Computed values

## Li2NbBiO6 [R3, no. 146], +3.6% biaxial strain in the (0001) plane
HSE06@PBE results
theoretical minimum direct band gap: 1.416 eV

## Au6CdZrSe6 [R3], -0.75% biaxial strain in the (0001) plane
DFT-PBEsol results
atomic volume: 23.9 Å³ per atom